First-principles data

compound & space group & case & functional & remark & result & observed \\
\hline
PbTiO$_{3}$ & P4mm & - & PBEsol on HSE06 bands with spin–orbit coupling & - & one-third of the trace of the hole mobility tensor at 300 K 82.47 cm²/(V s); 300 K ab-plane hole mobility μ$_{h}$ 103.1 cm²/(V s); c-axis hole mobility at 300 K 41.28 cm²/(V s); average hole drift mobility in the plane of strain at 300 K 103.1 cm²/(V s); mobility of holes along the normal to the strained plane at T = 300 K 41.28 cm²/(V s) & - \\
InN & - & - & PBEsol on HSE06 bands with spin–orbit coupling & - & one-third of the trace of the hole mobility tensor at 300 K 50.71 cm²/(V s); 300 K ab-plane hole mobility μ$_{h}$ 55.13 cm²/(V s); c-axis hole mobility at 300 K 41.86 cm²/(V s); hole mobility along the stress direction at 300 K 41.86 cm²/(V s); average μ$_{h}$ normal to the stress axis at 300 K 55.13 cm²/(V s) & hole mobility = 30 cm²/(V s) (wurtzite, 300 K) \\
GaAlP$_{2}$ & P$\bar{4}$m2 & (001) in-plane biaxial strain of +2% & PBEsol on HSE06 bands with spin–orbit coupling & - & one-third of the trace of the hole mobility tensor at 300 K 239.4 cm²/(V s); average hole drift mobility in the plane of strain at 300 K 204.8 cm²/(V s); mobility of holes along the normal to the strained plane at T = 300 K 308.7 cm²/(V s) & - \\
antifluorite Mg$_{2}$Si & - & uniaxially strained by +1.5% along [001] & PBEsol on HSE06 bands with spin–orbit coupling & doubtful & one-third of the trace of the hole mobility tensor at 300 K 184.7 cm²/(V s); hole mobility along the stress direction at 300 K 165.8 cm²/(V s); average μ$_{h}$ normal to the stress axis at 300 K 194.1 cm²/(V s) & unstrained Mg2Si (antifluorite, Fm-3m): hole mobility = 70 cm²/(V s) (298 K) \\
AlBNAs & R3m & - & PBEsol on HSE06 bands with spin–orbit coupling & doubtful & one-third of the trace of the hole mobility tensor at 300 K 283.2 cm²/(V s); 300 K ab-plane hole mobility μ$_{h}$ 409.3 cm²/(V s); c-axis hole mobility at 300 K 31.04 cm²/(V s); hole mobility along the stress direction at 300 K 31.04 cm²/(V s); average μ$_{h}$ normal to the stress axis at 300 K 409.3 cm²/(V s) & - \\
Al2AsSb & P-4m2 & -0.75% biaxial strain in the (001) plane & PBEsol on HSE06 bands with spin–orbit coupling & doubtful & one-third of the trace of the hole mobility tensor at 300 K 617.2 cm²/(V s); average hole drift mobility in the plane of strain at 300 K 709.0 cm²/(V s); mobility of holes along the normal to the strained plane at T = 300 K 433.7 cm²/(V s) & - \\
InAlP$_{2}$ & P$\bar{4}$m2 & uniaxially strained by +1.6% along [110] & PBEsol on HSE06 bands with spin–orbit coupling & - & one-third of the trace of the hole mobility tensor at 300 K 256.6 cm²/(V s); hole mobility along the stress direction at 300 K 203.9 cm²/(V s); average μ$_{h}$ normal to the stress axis at 300 K 282.9 cm²/(V s) & - \\